GGA-PBEsol predicts that monoclinic ordered Mg$_{0.25}$Zn$_{0.75}$O [Cc] has a configurational energy (Pc ordering taken as zero) of 0.132 meV/atom.